Simulation summary

compound & space group & case & theory & remark & formation energy [eV] \\
\hline
orthorhombic Li4AlTaO6 & Amm2 & neutral aluminum antisite on the lithium site (5-fold site), supercell size: 36 atoms, reference: pure elements & GGA-PBEsol & doubtful & 1.55 \\